Calculated properties

| Formula | Symmetry | Case | Functional | Energy relative to the unstrained cell [meV/atom] | Mean in-plane stress, positive in tension [GPa] |
|---|---|---|---|---|---|
| GaS | R3m | (0001) in-plane biaxial strain of +1.5% | r²SCAN+D4 | 4.250 | 2.049 |